DFT results

1. NaTiV2O6 (C2/m): r2SCAN+U mass density 3.96 g/cm³, energy above the convex hull of competing phases 34 meV/atom
2. LiTaS3 (Pnma), no spin: r2SCAN mass density 4.60 g/cm³, cohesive energy Ec 4.92 eV atom⁻¹
3. PdTeSe4 (P-1): r2SCAN+rVV10 computed minimum vertical gap of the isolated monolayer minus its band gap 0.65 eV, IP of the freestanding monolayer 5.01 eV, vacuum-level shift from one side of a freestanding layer to the other 0.00 eV, computed ΔEg (free-standing 1L − bulk) 0.35 eV, isolated-layer net areal moment density m/A 0 μB per nm²
4. ordered Ga0.5Al0.5As (Pna2_1): r2SCAN net magnetization 0.00 Bohr magnetons per atom
5. Na2SeO4 (I-42d): PBE net magnetization 0.00 Bohr magnetons per atom
6. Li5Ir2Ga2 (P-3m1): r2SCAN formation energy from the elements -0.39 eV atom⁻¹
7. Sr3Si2O7 (I4/mmm): PBE atomic volume 11.4 Å³ per atom
8. NbPS3 (R-3): r2SCAN+rVV10 net magnetization 0.00 Bohr magnetons per atom
9. NbVF6 (I4/mmm): r2SCAN+U mass density 3.24 g/cm³, energy above the convex hull of competing phases 5 meV/atom
10. Nb3Ni20B6 (Fm-3m): r2SCAN mass density 8.70 g/cm³, energy above the convex hull of competing phases -12 meV/atom, cohesive energy Ec 5.51 eV atom⁻¹, D(EF) 0.67 per eV per atom
11. TiFeCo2Al2 (P3m1): PBE net magnetization 0.00 Bohr magnetons per atom
12. Ca2FeGaO5 (Ima2): r2SCAN largest altermagnetic band splitting 0.02 eV, mean altermagnetic spin-splitting energy ⟨ΔE⟩ 0.003 eV, stabilization energy of the best altermagnetic state over the best non-altermagnetic state 6.0 meV per magnetic atom